We ran r²SCAN on an O atom (bonded to 3 In and 1 Zn; 3.54 Å from the defect) at interstitial H (charge -1; as H on metal; nearest metals In at 1.8 Å, In at 2.0 Å, Ga at 2.1 Å, In at 2.6 Å and In at 3.5 Å) in non-crystalline In–Ga–Zn oxide with [In]:[Ga]:[Zn] = 4:2:3 (remark: such values missed their lab check; a learned potential made the glass; usually not the lowest form at this charge; the sign means little, as η is near 1) and found that its ¹⁷O quadrupolar coupling constant C_Q is 2.83 MHz and its asymmetry parameter of the nuclear quadrupole interaction is 0.94.
When the reaction OH* → O* + H* (decomposition of an adsorbed fragment; the group's H moves to a surface Si atom that is two bonds from its site, and its O atom bonds to a surface Si atom that is bonded to its site) at the two atoms of one dimer (Si-OH and Si-H) on otherwise uncovered silicon (001) surface with 2×1 periodicity (2.36 nm² cell) is calculated with r2SCAN+rVV10 (remark: this method missed its lab check on barriers; a spin crossing wasn't calculated; its electronic state is in doubt), the ΔE‡ (from the start of the path) is 1.68 eV and the reverse barrier is 1.75 eV.
When the gas-phase dissociative ionization e⁻ + Al(iBu)Cl2 → Al(iBu)Cl + Cl⁺ + 2 e⁻ is calculated with B2GP-PLYP-D3(BJ)//ωB97X-D3(BJ) (remark: not checked against measurements), the E<sub>th</sub> (thermochemical, 0 K) is 17.92 eV.
We ran ωB97M-V//ωB97X-D3(BJ) on gas-phase dissociative attachment (e + Ir(C<sub>2</sub>H<sub>4</sub>)<sub>2</sub> → C<sub>2</sub>H<sub>4</sub> + Ir(C<sub>2</sub>H<sub>4</sub>)⁻) (remark: not checked against measurements; unsure, as CCSD(T) disagrees; a ground state's spin is unsure; spin-contaminated) and found that its E<sub>th</sub> (thermochemical, 0 K) is 1.75 eV.
When H<sub>i</sub>–C<sub>B</sub> in h-boron nitride (at the measured lattice, charge 0, C3v symmetry, local vibrational mode: the only one, mainly a stretch of C-H) is calculated with HSE06, the harmonic wavenumber ν̃ is 3146 cm⁻¹.
When the etch reaction LaF3(s) + Hdmae(g) → LaF2(dmae)(g) + HF(g) (dmae = 2-dimethylaminoethoxide) of LaF<sub>3</sub> bulk (space group P-3c1) is calculated with HSE06-D3(BJ)//r2SCAN+rVV10 (remark: only r2SCAN+rVV10 has a lab check's verdict), the overall reaction energy per atom removed is 4.43 eV.
We ran PBEsol on rutile-type TiO<sub>2</sub> with 1 substitutional Mg on the Ti sublattice and 1 vacancy on the O sublattice per 8-formula-unit cell (lowest arrangement found, (101) film clamped to the lattice of MoO2, space group P1, the ideal rutile cell's axes) (remark: not checked against measurements; for one orientation of the dopants; undoped rutile TiO2 comes out much too soft; includes local shifts around the defects) and found that its average Ti polar off-centering along a is 0.012 angstrom, its average Ti polar off-centering along b is 0.019 angstrom and its average polar shift of Ti in the c direction is 0.084 angstrom.
We ran r²SCAN on an In atom (bonded to 5 O; 3.89 Å from the defect) at an O vacancy holding one H (charge +1; as H on metal; the missing O was bonded to 1 In and 3 Zn; nearest metals Zn at 1.9 Å, Zn at 2.0 Å, Zn at 2.2 Å, In at 2.4 Å and Zn at 3.0 Å) in a-In-Zn-O (cation ratio In:Zn = 1:1) (remark: not checked against measurements; a learned potential made the glass; without the cell's charged background, about 0.2 eV higher per unit of positive charge; with the core hole its sign may differ) and found that its initial-state chemical shift of the In 1s binding energy from its mean in the defect-free film is -0.07 eV and its change in the atom's initial-state In 1s binding energy on introducing the defect is -0.10 eV.
When a surface Al atom (bonded to 5 O; 0.6 Å below the adsorbate-free surface's top heavy atom) beside reacted Ta(NMe2)5 (split into C8H24N4Ta (on Al and O) and C2H6N (on Al)) on bare, unpassivated (0001) surface of the α polymorph of Al<sub>2</sub>O<sub>3</sub> (coverage 0.73 per nm²) is calculated with r2SCAN ΔSCF on r2SCAN+rVV10 geometries (remark: its lab check passed, but had no case like this; other products may be lower), the Al 2p3/2 chemical shift referenced to the substrate's own Al 2p3/2 line is -0.52 eV, the Al 2p3/2 initial-state shift vs. the substrate line is -0.64 eV and the final-state relaxation term in BE(Al 2p3/2) − BE(substrate Al 2p3/2) is 0.12 eV.
We ran transition-state theory on optB88-vdW//r2SCAN+rVV10 (no better than guessing on published processes) on the initial uptake of MoO2Cl2 with no inhibitor on bare Mo(110) vs. a-TiO<sub>2</sub> (4.1 OH/nm²) (precursor at 10 Pa) (remark: r2SCAN+rVV10 missed its lab check on sticking probabilities; first steps on ideal surfaces, not a film's selectivity; one patch of a glass that a learned potential made; this approach missed its lab check on selectivity; uptake on Mo(110) may be too high; uptake on TiO2 may be too high) and found that its lg of the substrate-to-substrate uptake rate ratio, Mo(110) divided by TiO<sub>2</sub>, T = 250 °C is 0.0, its lg of the substrate-to-substrate uptake rate ratio, Mo(110) divided by TiO<sub>2</sub>, T = 400 °C is 0.0 and its lg of the substrate-to-substrate uptake rate ratio, Mo(110) divided by TiO<sub>2</sub>, T = 550 °C is 0.3.
When cyclo[CCHCHCHCHCH] adsorbed on MoSi<sub>2</sub>(112), tetragonal polymorph, Si-terminated is calculated with RPBE//rev-vdW-DF2 (remark: the same calculation in rev-vdW-DF2 missed its lab check), the formation energy relative to CH<sub>4</sub>(g) and H<sub>2</sub>(g) is 6.87 eV.
When an O atom (neighbours Ga at 1.87 Å (which has 4 O), Zn at 1.95 Å (4 O), Zn at 2.03 Å (5 O), Zn at 2.20 Å (5 O); 3.74 Å from the defect) at an O vacancy (charge +2; the missing O was bonded to 1 In, 1 Ga and 1 Zn; nearest metals Ga at 1.9 Å, In at 2.1 Å, Zn at 2.3 Å, Zn at 3.2 Å and Zn at 3.3 Å) in non-crystalline In–Ga–Zn oxide with [In]:[Ga]:[Zn] = 1:1:4 is calculated with r²SCAN (remark: such values missed their lab check; a learned potential made the glass; includes a lasting rearrangement of the glass), the ¹⁷O quadrupolar coupling constant C_Q is 0.97 MHz and the asymmetry parameter of the nuclear quadrupole interaction is 0.75.